Simulation summary

According to SCAN, Ca2Sn2Se3Te3 in Cm (remark: doubtful: it includes the strain energy of another functional's geometry) has an enthalpy of formation of -0.79 eV/atom.

At the DFT-LDA level, ZnSnO2 in P4mm shows an enthalpy of formation of -1.38 eV/atom.

According to MACE-MPA-0 (machine-learned potential), Hf2Zr2SnS10 in R-3m has an enthalpy of formation of -1.07 eV/atom.

At the SevenNet-l3i5 (machine-learned potential) level, Sr2CaF6 in Immm shows an enthalpy of formation of -3.97 eV/atom.

At the SevenNet-l3i5 (machine-learned potential) level, PtGeNi2Si4 in P2/m shows an enthalpy of formation of -0.31 eV/atom.

At the GGA-PBEsol level, La2Sc2InGa2N7 in Imm2 shows an enthalpy of formation of -0.84 eV/atom.

According to WC, CrMn2Se3 in C2/m (remark: doubtful: it includes the strain energy of another functional's geometry) has an enthalpy of formation of -0.36 eV/atom.

According to GGA-PBEsol, PtMn3 in Pm-3m has an enthalpy of formation of -0.08 eV/atom.